Compound & Space group & Theory & Formation energy [eV per atom] \\
\hline
Se$_{5}$Sm$_{2}$U & No. 62 & r2SCAN+rVV10 & -2.0 \\
Al$_{2}$Br$_{8}$Mg & No. 15 & r2SCAN+rVV10 & -1.4 \\
LaSc2Zn9 & R-3m & r2SCAN & -0.4 \\
CdCl$_{5}$CsPb & No. 15 & r2SCAN+rVV10 & -1.6 \\
CsCuF$_{6}$Hg & No. 74 & r2SCAN & -2.0 \\
K2ZrSe3 & Cmcm & r2SCAN+rVV10 & -1.6 \\
Rh2CrSn & I4/mmm & r2SCAN & -0.4 \\
Fe$_{4}$Ge$_{2}$Lu & No. 136 & r2SCAN & -0.2 \\
C$_{15}$H$_{17}$CuN$_{5}$O & No. 4 & r2SCAN+rVV10 & 0.0 \\
Ag$_{2}$Al$_{6}$Ca$_{3}$In & No. 166 & r2SCAN & -0.3 \\
AuBi$_{2}$Rb & No. 10 & r2SCAN+rVV10 & -0.3 \\
Cu$_{2}$Mn$_{3}$O$_{8}$ & No. 5 & r2SCAN+U & -1.5 \\